Computed values

1. barium titanium phosphide (Ba₄TiP₄) (P4̄3n), (110) face, terminated by Ba (out of BaP) over P, Ba, Ba₂TiP₂, P, Ba, P, BaP, TiP, Ba, BaP and BaP, from the bulk band edges: r²SCAN+rVV10 ionization potential 2.59 eV
2. GaAl3As4 (P-43m), (210) surface, ending in Ga (out of GaAl) over half a plane of As, half a plane of Al and 2 As, from the bulk band edges: r²SCAN electron affinity 3.64 eV
3. Sr3Al2P4 (C2/c), P on Al's site, in the growth that favours it most: r²SCAN with HSE06 band edges (remark: further charges may be stable) formation energy with Fermi level in mid gap 1.38 eV
4. CdI2-type HfSe₂, (0001) face, terminated by Se over Hf, from the bulk band edges: r²SCAN+rVV10 electron affinity 5.08 eV
5. barium zinc tin oxide (BaZn₃Sn₄O₁₂) (Im3̄), O monovacancy: r²SCAN with HSE06 band edges (remark: further charges may be stable) transition level above valence band (+2/0) 2.64 eV, transition level below conduction band (+2/0) 0.31 eV
6. Cu₂ZnSnSeS₃ (P1), F replacing Se, at the chemical potential limit most favorable to the defect: r²SCAN with HSE06 band edges (remark: further charges may be stable) formation energy with Fermi level at valence band top (charge +1) 0.62 eV, formation energy with Fermi level at valence band top (charge -1) 2.02 eV
7. TiTeSe (P2₁/m): r²SCAN+rVV10 exfoliation energy 19.8 meV/Å², exfoliation energy 77 meV/atom, exfoliation energy from a better stacking 20.9 meV/Å², layer states at Fermi level 0.30 per eV per atom, layer band overlap 0.44 eV
8. barium gadolinium indium sulfide (Ba₃GdInS₆) (R3̄c), (112̄0) face, terminated by 2 Ba over 2 S: r²SCAN+rVV10 moment within spheres of topmost atoms (Gd) 6.97 μB